Computed values

Pt2S3 in R-3m, #166, evaluated at temperature T = 600 K; r²SCAN+rVV10; ω at 50% κ_ph accumulation (100 nm grains) 87 cm^-1; ω at 90% κ_ph accumulation (100 nm grains) 139 cm^-1
YTiSi2O7 in C2, #5, evaluated at temperature T = 600 K; r²SCAN+U; ω at 50% κ_ph accumulation (100 nm grains) 91 cm^-1; ω at 90% κ_ph accumulation (100 nm grains) 378 cm^-1
ScInS3 in Cmc21, at 600 K; r²SCAN+rVV10; ω at 50% κ_ph accumulation (100 nm grains) 59 cm^-1; ω at 90% κ_ph accumulation (100 nm grains) 130 cm^-1
FeAuO4 in I4_1md, #109, evaluated at temperature T = 600 K; r²SCAN+U; ω at 50% κ_ph accumulation (100 nm grains) 88 cm^-1; ω at 90% κ_ph accumulation (100 nm grains) 180 cm^-1
SrNb2O6 in C2/m, at 300 K; DFT (r2SCAN); ω at 50% κ_ph accumulation (100 nm grains) 92 cm^-1; ω at 90% κ_ph accumulation (100 nm grains) 409 cm^-1
Sb2AsSe2 in C2/m, #12, evaluated at temperature T = 600 K; r²SCAN+rVV10; ω at 50% κ_ph accumulation (100 nm grains) 36 cm^-1; ω at 90% κ_ph accumulation (100 nm grains) 89 cm^-1
In6IrO12 in R-3, #148, evaluated at temperature T = 600 K; DFT (r2SCAN); ω at 50% κ_ph accumulation (100 nm grains) 55 cm^-1; ω at 90% κ_ph accumulation (100 nm grains) 291 cm^-1
Sr3Fe2O5 in Immm, #71, evaluated at temperature T = 300 K; r²SCAN+U; ω at 50% κ_ph accumulation (100 nm grains) 98 cm^-1; ω at 90% κ_ph accumulation (100 nm grains) 282 cm^-1
ZnVSiO5 in P-1, #2, evaluated at temperature T = 300 K; r²SCAN+U; ω at 50% κ_ph accumulation (100 nm grains) 112 cm^-1; ω at 90% κ_ph accumulation (100 nm grains) 365 cm^-1
BaSb2O4 in C2/m, at 300 K; r²SCAN+rVV10; ω at 50% κ_ph accumulation (100 nm grains) 61 cm^-1; ω at 90% κ_ph accumulation (100 nm grains) 344 cm^-1
1T-Gd2CCl2 in P-3m1, #164, evaluated at temperature T = 600 K; r²SCAN+rVV10; ω at 50% κ_ph accumulation (100 nm grains) 64 cm^-1; ω at 90% κ_ph accumulation (100 nm grains) 180 cm^-1
BaSb2B4O12 in C2/c, at 300 K; DFT (r2SCAN); ω at 50% κ_ph accumulation (100 nm grains) 71 cm^-1; ω at 90% κ_ph accumulation (100 nm grains) 258 cm^-1